First-principles data

[RPBE on rescaled rev-vdW-DF2 geometries] Cl at a subsurface interstitial site of Rh(111), Cl in its lowest-energy position at 2.15–4.3 Å depth, 1.8 atoms nm⁻² (remark: the same calculation in rev-vdW-DF2 missed its lab check on pure metals; metastable, as a structure with a displaced host atom lies over 1 eV lower): ΔE_abs(Cl) vs. HCl(g) − ½ H₂(g) (< 0 exothermic) = 6.39 eV, energy relative to adsorbed Cl = 7.19 eV